DFT results

free-standing (011) slab of polar orthorhombic (Pca21) Hf0.5Zr0.5O2 with 8 cation layers, polar along c, Hf and Zr ordered in alternate layers, after adsorption of 1 H2O on each face of the 37 Å² cell; PBEsol on r²SCAN+rVV10 geometries (remark: not checked against measurements); bulk energy difference ΔE, parent phase minus monoclinic (P21/c) phase 55.2 meV per cation
t-ZrO2 (112) slab in vacuum (P42/nmc, 8 cation layers), indexing cell: 3.6 × 3.6 × 5.2 Å, surface substitution: 3 O by 2 N, substitutions per face: 1 per 37 Å² cell; LDA on r²SCAN+rVV10 geometries (remark: not checked against measurements); bulk energy difference ΔE, parent phase minus monoclinic (P21/c) phase 54.7 meV per cation